Within r²SCAN+rVV10, Pb2LaCl2F5 [Cmcm] is found to have a V/N of 16.9 A^3/atom.

Within vdW-DF-cx, Pb3O2(OH)2 [I-4, tetragonal] is found to have a V/N of 20.2 A^3/atom.

Ba2IrPdB2N2 [P-4m2, tetragonal] was studied in r2SCAN meta-GGA, where its V/N equals 16.1 A^3/atom.

K6Si2H5S4F [P1] was studied in HSE06 hybrid DFT, where its V/N equals 23.3 A^3/atom.

Within r2SCAN meta-GGA, Lu4Hf2C5 [C2/m, monoclinic] is found to have a V/N of 15.5 A^3/atom.

Within r²SCAN+U, La4NiO8 [Cmmm, orthorhombic] is found to have a V/N of 13.8 A^3/atom.

Within HSE06 hybrid DFT, Li12PtMo5O24 [P1, triclinic] is found to have a V/N of 13.3 A^3/atom.

SbTe5 [C222_1, orthorhombic] was studied in r²SCAN+rVV10, where its V/N equals 35.1 A^3/atom.